First-principles data

- TaSi2 [P6222], 0.2 at.% excess Ta: RPBE + dilute-defect thermodynamics (remark: the same calculation in r2SCAN missed its lab check on diffusion in compounds; a lower path may exist) c-axis effective activation energy for diffusion mediated by Ta vacancies at 300 °C, E_f + E_m 8.54 eV, effective activation energy for diffusion along c via the Si antisite-vacancy pair at 300 °C (formation + migration) 13.18 eV, effective diffusion activation energy parallel to c at 300 °C, divacancy mechanism, including formation and migration terms 7.16 eV, c-axis effective activation energy for diffusion mediated by Ta interstitials at 300 °C, E_f + E_m 5.57 eV
- TaAl₃ [I4/mmm], D0_22 structure, 0.2 at.% excess Al: r2SCAN + dilute-defect thermodynamics (remark: this method missed its lab check on diffusion in compounds; a lower path may exist) effective E_a of diffusion by the Ta vacancy mechanism at 300 °C, basal plane, sum of formation and migration energies 4.50 eV, in-plane (⟂ c) effective diffusion activation energy at 300 °C, divacancy mechanism, including formation and migration terms 4.56 eV
- Ta₂Si [I4/mcm], 0.2 at.% Ta-rich: PBEsol + dilute-defect thermodynamics (remark: the same calculation in r2SCAN missed its lab check on diffusion in compounds) effective E_a of diffusion by the Ta vacancy mechanism at 300 °C, basal plane, sum of formation and migration energies 6.77 eV, in-plane (⟂ c) effective diffusion activation energy at 300 °C, divacancy mechanism, including formation and migration terms 5.53 eV, effective activation energy for Ta interstitial-mediated diffusion in the basal plane at 300 °C (formation + migration) 7.49 eV